Relaxed structures from a DFT study of Hf at the coincidence interface of Cu(111) with Al-terminated α-Al2O3(0001)

They can include metastable forms and reference structures, such as a clean host or a free molecule. Learned potentials proposed many of the starting structures, and made any amorphous part.

A slab (Al32Cu94HfO48), relaxed in r2SCAN with the first 29 atoms held:
175
Lattice="8.8491 2.1896 0 -6.3208 6.5688 0 0 0 36.88" pbc="T T F"
O 0.33 1.472 13.375
O -2.054 2.278 13.415
O 4.767 2.576 13.393
O 2.378 3.343 13.393
O -0.175 3.919 13.4
O -2.837 4.761 13.4
O 4.237 5.027 13.393
O -5.208 5.547 13.375
O 1.584 5.838 13.415
O -0.777 6.645 13.4
O -3.318 7.209 13.415
O 1.09 8.306 13.375
Al 1.89 1.812 13.943
Al 6.336 2.918 13.943
Al -1.263 5.108 13.944
Al 3.155 6.215 13.943
Cu -2.489 2.88 16.008
Cu 0.013 2.957 16.011
Cu -3.764 5.079 16.011
Cu 1.28 5.161 16.008
Cu -2.579 7.284 16.008
Cu -0.038 7.289 16.011
Cu 1.235 0.764 16.216
Cu 2.517 2.939 16.158
Cu 5.047 2.898 16.158
Cu 7.571 2.875 16.216
Cu 3.818 5.109 16.158
Cu 2.575 7.307 16.216
Cu -1.263 5.108 16.338
Al -3.159 3.283 6.5
Al 1.266 4.379 6.5
Al -6.319 6.568 6.5
Al -1.895 7.663 6.5
O -1.109 1.205 6.765
O 3.316 2.3 6.766
O 0.777 2.816 6.766
O -1.56 3.643 6.767
O 5.201 3.909 6.766
O -4.268 4.489 6.766
O 2.865 4.737 6.766
O 0.155 5.583 6.767
O -2.383 6.099 6.767
O -4.72 6.927 6.765
O 2.041 7.194 6.765
O -0.297 8.021 6.766
Al 1.898 1.824 7.717
Al 6.322 2.919 7.717
Al -1.263 5.108 7.719
Al 3.162 6.203 7.717
Al -0.631 2.554 7.954
Al 3.794 3.649 7.954
Al -3.791 5.838 7.954
Al 0.633 6.933 7.954
O 2.886 0.793 8.973
O 0.511 1.485 8.971
O 7.309 1.888 8.971
O 4.935 2.58 8.974
O 2.298 3.195 8.974
O -0.276 4.077 8.975
O 6.721 4.29 8.973
O -2.649 4.77 8.975
O 4.149 5.171 8.974
O 1.775 5.863 8.974
O -0.863 6.478 8.975
O 3.561 7.573 8.971
Al -3.159 3.284 9.878
Al 1.265 4.378 9.878
Al -6.319 6.568 9.872
Al -1.894 7.663 9.878
Al 1.899 1.825 10.302
Al 6.321 2.919 10.302
Al -1.263 5.109 10.305
Al 3.162 6.201 10.302
O -0.982 1.035 11.193
O 3.445 2.126 11.203
O 0.86 3.013 11.195
O -1.775 3.619 11.204
O 5.287 4.108 11.203
O -4.139 4.317 11.195
O 2.65 4.712 11.203
O 0.284 5.409 11.204
O -2.297 6.297 11.204
O -4.931 6.902 11.193
O 2.124 7.388 11.193
O -0.51 7.995 11.195
Al -0.633 2.554 12.204
Al 3.794 3.649 12.213
Al -3.79 5.84 12.204
Al 0.634 6.931 12.204
Al -6.319 6.568 12.437
Al 4.432 1.099 12.451
Al 1.266 4.37 12.451
Al 5.682 5.476 12.451
Cu -1.25 2.21 18.144
Cu -3.776 6.538 18.141
Cu 1.235 6.559 18.142
Cu 1.248 2.2 18.187
Cu 3.777 2.176 18.159
Cu 6.315 2.16 18.182
Cu -2.556 4.335 18.186
Cu 0.049 4.364 18.183
Cu 2.533 4.391 18.16
Cu 5.071 4.361 18.159
Cu -1.281 6.605 18.187
Cu 3.817 6.568 18.186
Cu 2.53 8.752 18.233
Cu 2.522 1.437 20.216
Cu -0.002 1.453 20.247
Cu 5.049 1.456 20.241
Cu -1.258 3.639 20.223
Cu 1.277 3.636 20.245
Cu 3.791 3.635 20.222
Cu 6.329 3.632 20.215
Cu -5.05 5.824 20.245
Cu -2.528 5.819 20.223
Cu -0.006 5.823 20.224
Cu 2.522 5.833 20.218
Cu 5.049 5.81 20.241
Cu 1.257 8.008 20.24
Cu 1.26 0.712 22.308
Cu -2.527 2.896 22.28
Cu 0.001 2.905 22.299
Cu 2.527 2.896 22.299
Cu 5.053 2.903 22.294
Cu 7.582 2.898 22.301
Cu -3.794 5.087 22.291
Cu -1.267 5.086 22.297
Cu 1.259 5.094 22.297
Cu 3.781 5.087 22.294
Cu -2.538 7.277 22.288
Cu -0.007 7.276 22.291
Cu 2.523 7.282 22.302
Cu -2.534 4.345 24.346
Cu 5.047 4.357 24.347
Cu -1.278 6.542 24.345
Cu -1.261 2.172 24.35
Cu 1.262 2.171 24.379
Cu 3.782 2.167 24.36
Cu 6.317 2.161 24.355
Cu 2.517 4.35 24.369
Cu 0 4.357 24.372
Cu -3.805 6.542 24.364
Cu 3.786 6.545 24.353
Cu 1.25 6.552 24.369
Cu 2.521 8.731 24.379
Cu -0.007 1.431 26.421
Cu 5.054 1.423 26.385
Cu -1.269 3.619 26.422
Cu 3.771 3.612 26.448
Cu 6.337 3.637 26.377
Cu -5.071 5.786 26.442
Cu -2.544 5.783 26.39
Cu -0.03 5.82 26.422
Cu 2.504 5.817 26.401
Cu 5.065 5.819 26.4
Cu 2.521 1.439 26.459
Cu 1.274 3.612 26.48
Cu 1.251 7.999 26.47
Cu 5.181 2.888 28.369
Cu 3.824 5.195 28.373
Cu -2.449 7.171 28.376
Cu 1.173 0.653 28.458
Cu -2.556 2.893 28.511
Cu -0.065 2.864 28.49
Cu 7.598 2.888 28.51
Cu -1.281 5.022 28.487
Cu -3.796 5.12 28.547
Cu 1.153 5.105 28.459
Cu 2.478 7.242 28.567
Cu -0.011 7.274 28.561
Hf 2.584 2.883 29.002
Cu -3.751 6.981 30.348
Cu 4.623 1.697 30.383
Cu 4.636 4.121 30.358
Cu 2.554 5.363 30.353

A slab (Al32Cu95O48), relaxed in r2SCAN with the first 29 atoms held:
175
Lattice="8.8491 2.1896 0 -6.3208 6.5688 0 0 0 36.88" pbc="T T F"
O 0.33 1.472 13.375
O -2.054 2.278 13.415
O 4.767 2.576 13.393
O 2.378 3.343 13.393
O -0.175 3.919 13.4
O -2.837 4.761 13.4
O 4.237 5.027 13.393
O -5.208 5.547 13.375
O 1.584 5.838 13.415
O -0.777 6.645 13.4
O -3.318 7.209 13.415
O 1.09 8.306 13.375
Al 1.89 1.812 13.943
Al 6.336 2.918 13.943
Al -1.263 5.108 13.944
Al 3.155 6.215 13.943
Cu -2.489 2.88 16.008
Cu 0.013 2.957 16.011
Cu -3.764 5.079 16.011
Cu 1.28 5.161 16.008
Cu -2.579 7.284 16.008
Cu -0.038 7.289 16.011
Cu 1.235 0.764 16.216
Cu 2.517 2.939 16.158
Cu 5.047 2.898 16.158
Cu 7.571 2.875 16.216
Cu 3.818 5.109 16.158
Cu 2.575 7.307 16.216
Cu -1.263 5.108 16.338
Al -3.159 3.283 6.5
Al 1.266 4.379 6.5
Al -6.319 6.568 6.5
Al -1.895 7.663 6.5
O -1.109 1.205 6.766
O 3.316 2.299 6.766
O 0.777 2.815 6.766
O -1.56 3.643 6.767
O 5.201 3.91 6.766
O -4.268 4.489 6.766
O 2.864 4.737 6.766
O 0.155 5.583 6.767
O -2.383 6.099 6.767
O -4.721 6.927 6.766
O 2.041 7.194 6.766
O -0.297 8.021 6.766
Al 1.898 1.824 7.717
Al 6.322 2.919 7.718
Al -1.263 5.108 7.72
Al 3.162 6.203 7.717
Al -0.631 2.554 7.954
Al 3.794 3.649 7.954
Al -3.791 5.838 7.954
Al 0.633 6.933 7.954
O 2.886 0.793 8.974
O 0.511 1.485 8.972
O 7.309 1.888 8.972
O 4.935 2.58 8.975
O 2.298 3.195 8.975
O -0.276 4.077 8.976
O 6.721 4.29 8.974
O -2.649 4.77 8.976
O 4.149 5.171 8.975
O 1.775 5.863 8.974
O -0.863 6.478 8.976
O 3.561 7.573 8.972
Al -3.159 3.284 9.879
Al 1.265 4.378 9.879
Al -6.319 6.568 9.873
Al -1.894 7.663 9.879
Al 1.899 1.825 10.303
Al 6.32 2.919 10.303
Al -1.263 5.108 10.305
Al 3.162 6.201 10.303
O -0.982 1.035 11.194
O 3.445 2.126 11.203
O 0.86 3.013 11.196
O -1.775 3.619 11.204
O 5.287 4.108 11.203
O -4.139 4.317 11.196
O 2.65 4.712 11.203
O 0.284 5.409 11.204
O -2.297 6.297 11.204
O -4.931 6.902 11.194
O 2.124 7.388 11.194
O -0.51 7.995 11.196
Al -0.633 2.554 12.204
Al 3.794 3.649 12.213
Al -3.79 5.84 12.204
Al 0.634 6.931 12.204
Al -6.319 6.568 12.437
Al 4.432 1.099 12.451
Al 1.266 4.37 12.451
Al 5.682 5.476 12.451
Cu -1.251 2.212 18.143
Cu -3.776 6.54 18.142
Cu 1.235 6.563 18.143
Cu 1.247 2.204 18.185
Cu 3.777 2.179 18.158
Cu 6.315 2.162 18.183
Cu -2.558 4.337 18.184
Cu 0.047 4.369 18.186
Cu 2.53 4.392 18.16
Cu 5.069 4.363 18.16
Cu -1.281 6.608 18.185
Cu 3.815 6.571 18.184
Cu 2.528 8.756 18.234
Cu 2.52 1.442 20.213
Cu -0.005 1.461 20.246
Cu 5.047 1.46 20.241
Cu -1.262 3.644 20.225
Cu 1.273 3.641 20.247
Cu 3.788 3.638 20.221
Cu 6.328 3.638 20.214
Cu -5.052 5.827 20.243
Cu -2.529 5.821 20.22
Cu -0.009 5.831 20.226
Cu 2.52 5.837 20.217
Cu 5.046 5.816 20.241
Cu 1.255 8.014 20.244
Cu 1.255 0.72 22.299
Cu -2.533 2.902 22.287
Cu -0.009 2.914 22.307
Cu 2.522 2.903 22.294
Cu 5.05 2.91 22.291
Cu 7.577 2.91 22.302
Cu -3.796 5.093 22.291
Cu -1.27 5.093 22.302
Cu 1.254 5.102 22.297
Cu 3.778 5.094 22.292
Cu -2.538 7.281 22.28
Cu -0.01 7.285 22.299
Cu 2.519 7.288 22.3
Cu 3.78 2.169 24.345
Cu 5.042 4.361 24.349
Cu -3.805 6.553 24.345
Cu 3.78 6.554 24.35
Cu -1.275 2.177 24.374
Cu 1.251 2.18 24.369
Cu 6.311 2.175 24.357
Cu -2.54 4.355 24.352
Cu -0.01 4.367 24.384
Cu 2.51 4.364 24.361
Cu -1.278 6.552 24.353
Cu 1.251 6.56 24.373
Cu 2.516 8.748 24.369
Cu -0.008 1.44 26.442
Cu 2.512 1.435 26.413
Cu 5.046 1.437 26.398
Cu -1.291 3.626 26.439
Cu 1.257 3.629 26.448
Cu 3.772 3.616 26.404
Cu 6.301 3.63 26.418
Cu -5.071 5.82 26.412
Cu -2.543 5.809 26.391
Cu -0.017 5.824 26.433
Cu 2.515 5.826 26.419
Cu 5.037 5.806 26.401
Cu 1.253 8.016 26.442
Cu 5.071 2.868 28.446
Cu -3.774 5.071 28.417
Cu 3.733 5.077 28.437
Cu -2.51 7.245 28.42
Cu 1.226 0.719 28.502
Cu -2.542 2.89 28.514
Cu -0.024 2.907 28.478
Cu 2.491 2.896 28.509
Cu 7.568 2.909 28.487
Cu -1.266 5.078 28.478
Cu 1.238 5.098 28.483
Cu -0.005 7.273 28.486
Cu 2.502 7.294 28.506
Cu -3.754 6.513 30.341
Cu 3.814 2.065 30.351
Cu 4.855 4.278 30.363
Cu 3.937 6.54 30.352

A slab (Al32Cu94HfO48), relaxed in r2SCAN with the first 29 atoms held:
175
Lattice="8.8491 2.1896 0 -6.3208 6.5688 0 0 0 36.88" pbc="T T F"
O 0.33 1.472 13.375
O -2.054 2.278 13.415
O 4.767 2.576 13.393
O 2.378 3.343 13.393
O -0.175 3.919 13.4
O -2.837 4.761 13.4
O 4.237 5.027 13.393
O -5.208 5.547 13.375
O 1.584 5.838 13.415
O -0.777 6.645 13.4
O -3.318 7.209 13.415
O 1.09 8.306 13.375
Al 1.89 1.812 13.943
Al 6.336 2.918 13.943
Al -1.263 5.108 13.944
Al 3.155 6.215 13.943
Cu -2.489 2.88 16.008
Cu 0.013 2.957 16.011
Cu -3.764 5.079 16.011
Cu 1.28 5.161 16.008
Cu -2.579 7.284 16.008
Cu -0.038 7.289 16.011
Cu 1.235 0.764 16.216
Cu 2.517 2.939 16.158
Cu 5.047 2.898 16.158
Cu 7.571 2.875 16.216
Cu 3.818 5.109 16.158
Cu 2.575 7.307 16.216
Cu -1.263 5.108 16.338
Al -3.159 3.283 6.499
Al 1.266 4.379 6.499
Al -6.319 6.568 6.5
Al -1.895 7.663 6.499
O -1.109 1.205 6.765
O 3.316 2.299 6.766
O 0.777 2.816 6.766
O -1.56 3.643 6.767
O 5.201 3.909 6.766
O -4.268 4.488 6.766
O 2.865 4.737 6.766
O 0.155 5.583 6.767
O -2.383 6.099 6.767
O -4.72 6.927 6.765
O 2.041 7.193 6.765
O -0.297 8.021 6.766
Al 1.898 1.824 7.717
Al 6.322 2.919 7.717
Al -1.263 5.108 7.719
Al 3.162 6.203 7.717
Al -0.631 2.554 7.954
Al 3.794 3.649 7.954
Al -3.791 5.838 7.954
Al 0.633 6.933 7.954
O 2.886 0.793 8.974
O 0.511 1.485 8.971
O 7.309 1.887 8.971
O 4.935 2.58 8.975
O 2.298 3.194 8.975
O -0.277 4.077 8.976
O 6.721 4.29 8.974
O -2.649 4.77 8.976
O 4.149 5.171 8.974
O 1.775 5.863 8.974
O -0.863 6.478 8.976
O 3.562 7.573 8.971
Al -3.159 3.284 9.878
Al 1.265 4.378 9.878
Al -6.319 6.568 9.872
Al -1.894 7.663 9.878
Al 1.899 1.825 10.302
Al 6.321 2.919 10.303
Al -1.263 5.108 10.305
Al 3.162 6.201 10.303
O -0.982 1.035 11.194
O 3.445 2.126 11.203
O 0.86 3.013 11.195
O -1.775 3.619 11.204
O 5.287 4.107 11.203
O -4.139 4.317 11.195
O 2.65 4.712 11.203
O 0.284 5.409 11.204
O -2.297 6.297 11.204
O -4.931 6.902 11.194
O 2.124 7.388 11.194
O -0.509 7.995 11.195
Al -0.633 2.554 12.204
Al 3.794 3.648 12.213
Al -3.79 5.84 12.204
Al 0.634 6.931 12.204
Al -6.319 6.568 12.437
Al 4.433 1.099 12.451
Al 1.266 4.37 12.451
Al 5.683 5.476 12.451
Cu -1.25 2.21 18.145
Cu -3.775 6.538 18.142
Cu 1.236 6.562 18.142
Cu 1.249 2.202 18.181
Cu 3.777 2.179 18.158
Cu 6.315 2.162 18.184
Cu -2.558 4.338 18.184
Cu 0.046 4.366 18.184
Cu 2.532 4.391 18.159
Cu 5.073 4.363 18.16
Cu -1.28 6.608 18.186
Cu 3.818 6.568 18.184
Cu 2.53 8.752 18.234
Cu 2.52 1.438 20.212
Cu 0.001 1.455 20.242
Cu 5.048 1.461 20.243
Cu -1.263 3.642 20.224
Cu 1.276 3.637 20.237
Cu 3.793 3.638 20.219
Cu 6.329 3.636 20.219
Cu -5.046 5.821 20.245
Cu -2.527 5.821 20.226
Cu -0.008 5.828 20.223
Cu 2.524 5.836 20.212
Cu 5.053 5.816 20.248
Cu 1.257 8.011 20.242
Cu 1.263 0.707 22.3
Cu -2.526 2.903 22.299
Cu -0.003 2.906 22.287
Cu 2.527 2.899 22.285
Cu 5.054 2.911 22.299
Cu 7.586 2.904 22.296
Cu -3.786 5.09 22.311
Cu -1.271 5.093 22.302
Cu 1.26 5.098 22.281
Cu 3.786 5.092 22.29
Cu -2.541 7.282 22.288
Cu -0.011 7.283 22.292
Cu 2.528 7.282 22.298
Cu 1.257 2.159 24.343
Cu -0.014 4.359 24.34
Cu 2.52 4.359 24.341
Cu 1.258 6.555 24.344
Cu -1.258 2.171 24.362
Cu 3.781 2.17 24.355
Cu 6.317 2.169 24.354
Cu -2.531 4.354 24.396
Cu 5.053 4.363 24.364
Cu -3.795 6.546 24.382
Cu 3.797 6.542 24.361
Cu -1.29 6.56 24.353
Cu 2.526 8.738 24.371
Cu -0.006 1.441 26.448
Cu 5.035 1.439 26.438
Cu 1.231 3.611 26.36
Cu 3.779 3.631 26.405
Cu 6.346 3.631 26.399
Cu -5.058 5.787 26.419
Cu -0.042 5.825 26.354
Cu 2.532 5.814 26.4
Cu 1.275 8.011 26.42
Cu 2.53 1.423 26.451
Cu -1.254 3.612 26.453
Cu -2.541 5.821 26.489
Cu 5.049 5.786 26.466
Cu 1.195 5.143 28.316
Cu 1.176 0.586 28.441
Cu 2.444 2.963 28.384
Cu 5.098 3.022 28.388
Cu 0.066 7.241 28.413
Cu -2.5 2.921 28.513
Cu 7.564 2.88 28.549
Cu -3.816 5.002 28.517
Cu -1.229 5.027 28.514
Cu 2.535 7.229 28.514
Cu 0.015 2.854 28.62
Cu 3.727 5.061 28.614
Hf -2.522 7.316 28.926
Cu 5.954 1.96 30.334
Cu 1.729 4.212 30.335
Cu 1.668 1.807 30.39
Cu 3.806 3.013 30.444

A slab (Al32Cu95O48), relaxed in r2SCAN with the first 29 atoms held:
175
Lattice="8.8491 2.1896 0 -6.3208 6.5688 0 0 0 36.88" pbc="T T F"
O 0.33 1.472 13.375
O -2.054 2.278 13.415
O 4.767 2.576 13.393
O 2.378 3.343 13.393
O -0.175 3.919 13.4
O -2.837 4.761 13.4
O 4.237 5.027 13.393
O -5.208 5.547 13.375
O 1.584 5.838 13.415
O -0.777 6.645 13.4
O -3.318 7.209 13.415
O 1.09 8.306 13.375
Al 1.89 1.812 13.943
Al 6.336 2.918 13.943
Al -1.263 5.108 13.944
Al 3.155 6.215 13.943
Cu -2.489 2.88 16.008
Cu 0.013 2.957 16.011
Cu -3.764 5.079 16.011
Cu 1.28 5.161 16.008
Cu -2.579 7.284 16.008
Cu -0.038 7.289 16.011
Cu 1.235 0.764 16.216
Cu 2.517 2.939 16.158
Cu 5.047 2.898 16.158
Cu 7.571 2.875 16.216
Cu 3.818 5.109 16.158
Cu 2.575 7.307 16.216
Cu -1.263 5.108 16.338
Al -3.159 3.283 6.5
Al 1.266 4.379 6.5
Al -6.319 6.568 6.5
Al -1.895 7.663 6.5
O -1.109 1.205 6.766
O 3.316 2.299 6.766
O 0.777 2.815 6.766
O -1.56 3.643 6.767
O 5.201 3.909 6.766
O -4.268 4.488 6.766
O 2.864 4.737 6.766
O 0.155 5.583 6.767
O -2.383 6.099 6.767
O -4.721 6.927 6.766
O 2.041 7.194 6.766
O -0.297 8.021 6.766
Al 1.898 1.824 7.718
Al 6.322 2.919 7.718
Al -1.263 5.108 7.72
Al 3.162 6.203 7.718
Al -0.631 2.554 7.954
Al 3.794 3.649 7.954
Al -3.791 5.838 7.954
Al 0.633 6.933 7.954
O 2.886 0.793 8.974
O 0.511 1.485 8.972
O 7.309 1.888 8.972
O 4.935 2.58 8.975
O 2.298 3.195 8.975
O -0.276 4.077 8.976
O 6.721 4.29 8.974
O -2.649 4.77 8.976
O 4.149 5.171 8.975
O 1.775 5.863 8.974
O -0.863 6.478 8.976
O 3.561 7.573 8.972
Al -3.159 3.284 9.879
Al 1.265 4.378 9.879
Al -6.319 6.568 9.873
Al -1.894 7.663 9.879
Al 1.899 1.825 10.303
Al 6.32 2.919 10.303
Al -1.263 5.108 10.305
Al 3.162 6.201 10.303
O -0.982 1.035 11.194
O 3.445 2.126 11.203
O 0.86 3.013 11.196
O -1.775 3.618 11.204
O 5.287 4.108 11.203
O -4.139 4.317 11.196
O 2.65 4.712 11.203
O 0.284 5.409 11.204
O -2.297 6.297 11.204
O -4.931 6.902 11.194
O 2.124 7.388 11.194
O -0.51 7.995 11.196
Al -0.633 2.554 12.204
Al 3.794 3.648 12.213
Al -3.79 5.84 12.204
Al 0.634 6.931 12.204
Al -6.319 6.568 12.437
Al 4.433 1.099 12.451
Al 1.267 4.37 12.451
Al 5.683 5.476 12.451
Cu -1.247 2.208 18.143
Cu -3.772 6.536 18.141
Cu 1.239 6.559 18.144
Cu 1.251 2.2 18.183
Cu 3.78 2.175 18.158
Cu 6.319 2.159 18.185
Cu -2.555 4.334 18.183
Cu 0.05 4.365 18.183
Cu 2.535 4.389 18.159
Cu 5.074 4.361 18.16
Cu -1.276 6.606 18.186
Cu 3.819 6.567 18.184
Cu 2.532 8.751 18.235
Cu 2.526 1.434 20.212
Cu 0.003 1.451 20.245
Cu 5.054 1.453 20.243
Cu -1.256 3.637 20.223
Cu 1.281 3.634 20.239
Cu 3.798 3.632 20.219
Cu 6.336 3.632 20.216
Cu -5.043 5.816 20.245
Cu -2.524 5.814 20.223
Cu -0.003 5.823 20.226
Cu 2.528 5.831 20.216
Cu 5.056 5.811 20.245
Cu 1.263 8.005 20.246
Cu 1.266 0.704 22.299
Cu -2.521 2.896 22.292
Cu 0.004 2.904 22.295
Cu 2.535 2.894 22.286
Cu 5.063 2.903 22.292
Cu 7.589 2.897 22.302
Cu -3.785 5.083 22.306
Cu -1.264 5.086 22.3
Cu 1.266 5.092 22.288
Cu 3.792 5.085 22.291
Cu -2.532 7.271 22.284
Cu -0.003 7.274 22.298
Cu 2.532 7.274 22.305
Cu 1.265 2.16 24.347
Cu 3.795 2.16 24.34
Cu 2.53 4.353 24.35
Cu -1.256 2.165 24.361
Cu 6.323 2.159 24.359
Cu -2.526 4.348 24.375
Cu -0.001 4.359 24.358
Cu 5.062 4.354 24.356
Cu -3.795 6.537 24.37
Cu -1.274 6.543 24.359
Cu 1.262 6.544 24.366
Cu 3.796 6.535 24.368
Cu 2.528 8.728 24.372
Cu 0.009 1.424 26.427
Cu 2.533 1.42 26.406
Cu 5.049 1.425 26.412
Cu -1.255 3.61 26.43
Cu 1.259 3.614 26.391
Cu 3.798 3.612 26.399
Cu 6.34 3.612 26.411
Cu -5.067 5.784 26.434
Cu -2.537 5.807 26.435
Cu -0.013 5.815 26.415
Cu 2.523 5.802 26.421
Cu 5.061 5.789 26.434
Cu 1.264 7.995 26.445
Cu 2.521 2.879 28.4
Cu 5.089 2.916 28.426
Cu 1.223 5.096 28.439
Cu 1.263 0.631 28.46
Cu -2.515 2.882 28.482
Cu -0.011 2.887 28.501
Cu 7.635 2.891 28.522
Cu -3.792 5.051 28.476
Cu -1.279 5.062 28.465
Cu 3.8 5.09 28.488
Cu -2.529 7.236 28.516
Cu -0.008 7.24 28.483
Cu 2.513 7.235 28.537
Cu 1.381 2.087 30.348
Cu 6.235 2.139 30.342
Cu 2.425 4.294 30.334
Cu 3.819 2.302 30.377

A slab (Al32Cu94HfO48), relaxed in r2SCAN with the first 29 atoms held:
175
Lattice="8.8491 2.1896 0 -6.3208 6.5688 0 0 0 36.88" pbc="T T F"
O 0.33 1.472 13.375
O -2.054 2.278 13.415
O 4.767 2.576 13.393
O 2.378 3.343 13.393
O -0.175 3.919 13.4
O -2.837 4.761 13.4
O 4.237 5.027 13.393
O -5.208 5.547 13.375
O 1.584 5.838 13.415
O -0.777 6.645 13.4
O -3.318 7.209 13.415
O 1.09 8.306 13.375
Al 1.89 1.812 13.943
Al 6.336 2.918 13.943
Al -1.263 5.108 13.944
Al 3.155 6.215 13.943
Cu -2.489 2.88 16.008
Cu 0.013 2.957 16.011
Cu -3.764 5.079 16.011
Cu 1.28 5.161 16.008
Cu -2.579 7.284 16.008
Cu -0.038 7.289 16.011
Cu 1.235 0.764 16.216
Cu 2.517 2.939 16.158
Cu 5.047 2.898 16.158
Cu 7.571 2.875 16.216
Cu 3.818 5.109 16.158
Cu 2.575 7.307 16.216
Cu -1.263 5.108 16.338
Al -3.159 3.283 6.5
Al 1.266 4.379 6.499
Al -6.319 6.568 6.501
Al -1.895 7.663 6.499
O -1.109 1.205 6.765
O 3.316 2.299 6.766
O 0.777 2.816 6.766
O -1.56 3.643 6.767
O 5.201 3.909 6.766
O -4.268 4.488 6.766
O 2.865 4.737 6.766
O 0.155 5.583 6.767
O -2.383 6.099 6.767
O -4.72 6.927 6.765
O 2.041 7.193 6.765
O -0.297 8.021 6.766
Al 1.898 1.824 7.717
Al 6.322 2.918 7.717
Al -1.263 5.108 7.72
Al 3.162 6.203 7.717
Al -0.631 2.554 7.954
Al 3.794 3.648 7.954
Al -3.791 5.838 7.954
Al 0.633 6.932 7.954
O 2.886 0.793 8.974
O 0.511 1.485 8.972
O 7.309 1.888 8.971
O 4.935 2.58 8.975
O 2.298 3.194 8.975
O -0.277 4.077 8.976
O 6.721 4.29 8.974
O -2.649 4.77 8.976
O 4.149 5.171 8.975
O 1.775 5.863 8.974
O -0.862 6.478 8.976
O 3.561 7.573 8.972
Al -3.159 3.284 9.878
Al 1.265 4.378 9.878
Al -6.319 6.568 9.873
Al -1.894 7.663 9.878
Al 1.899 1.825 10.302
Al 6.321 2.919 10.303
Al -1.263 5.108 10.305
Al 3.162 6.201 10.303
O -0.982 1.035 11.194
O 3.445 2.126 11.203
O 0.86 3.013 11.196
O -1.775 3.619 11.204
O 5.287 4.108 11.203
O -4.139 4.317 11.196
O 2.65 4.712 11.203
O 0.284 5.409 11.204
O -2.297 6.297 11.204
O -4.931 6.902 11.194
O 2.124 7.388 11.194
O -0.509 7.995 11.196
Al -0.633 2.554 12.204
Al 3.794 3.648 12.213
Al -3.79 5.84 12.204
Al 0.634 6.931 12.204
Al -6.319 6.568 12.437
Al 4.433 1.099 12.451
Al 1.267 4.37 12.451
Al 5.683 5.476 12.451
Cu -1.25 2.213 18.143
Cu -3.774 6.539 18.143
Cu 1.235 6.562 18.144
Cu 1.249 2.203 18.184
Cu 3.777 2.179 18.158
Cu 6.315 2.162 18.183
Cu -2.556 4.338 18.185
Cu 0.047 4.369 18.186
Cu 2.532 4.392 18.157
Cu 5.071 4.365 18.158
Cu -1.28 6.609 18.186
Cu 3.815 6.571 18.185
Cu 2.528 8.756 18.232
Cu 2.521 1.442 20.215
Cu -0.002 1.459 20.243
Cu 5.048 1.462 20.241
Cu -1.261 3.645 20.228
Cu 1.276 3.641 20.242
Cu 3.792 3.64 20.216
Cu 6.329 3.64 20.213
Cu -5.05 5.827 20.243
Cu -2.526 5.822 20.227
Cu -0.01 5.83 20.228
Cu 2.521 5.836 20.214
Cu 5.051 5.819 20.24
Cu 1.256 8.014 20.242
Cu 1.259 0.718 22.302
Cu -2.53 2.908 22.291
Cu -0.001 2.913 22.297
Cu 2.531 2.905 22.291
Cu 5.054 2.914 22.29
Cu 7.582 2.909 22.294
Cu -3.793 5.094 22.3
Cu -1.27 5.093 22.312
Cu 1.256 5.1 22.294
Cu 3.783 5.096 22.283
Cu -2.536 7.282 22.288
Cu -0.011 7.283 22.294
Cu 2.522 7.284 22.295
Cu 6.312 2.17 24.347
Cu 5.05 4.375 24.347
Cu -1.26 2.184 24.351
Cu 1.26 2.176 24.358
Cu 3.789 2.174 24.35
Cu -2.539 4.361 24.383
Cu -0.006 4.359 24.378
Cu 2.519 4.363 24.352
Cu 3.784 6.546 24.354
Cu -3.803 6.551 24.365
Cu -1.283 6.553 24.366
Cu 1.255 6.552 24.359
Cu 2.514 8.743 24.359
Cu 2.526 1.439 26.413
Cu 5.04 1.432 26.424
Cu -0.001 1.456 26.439
Cu 3.803 3.646 26.393
Cu 6.341 3.647 26.368
Cu -5.076 5.798 26.399
Cu -2.559 5.834 26.446
Cu -0.025 5.826 26.404
Cu 2.528 5.805 26.422
Cu 5.032 5.818 26.446
Cu 1.249 7.99 26.414
Cu -1.259 3.633 26.474
Cu 1.247 3.616 26.454
Cu 1.283 0.605 28.43
Cu 7.632 2.787 28.442
Cu 2.615 2.923 28.404
Cu 5.16 2.898 28.368
Cu 1.203 5.201 28.422
Cu -2.608 2.946 28.476
Cu -3.799 5.075 28.5
Cu -1.331 5.164 28.491
Cu -0.04 7.272 28.504
Cu 2.544 7.254 28.481
Cu 3.744 5.082 28.616
Cu -2.554 7.328 28.608
Hf -0.009 2.882 28.921
Cu 6.436 3.645 30.29
Cu 2.026 1.705 30.401
Cu 4.058 3.038 30.403
Cu 1.939 4.158 30.399
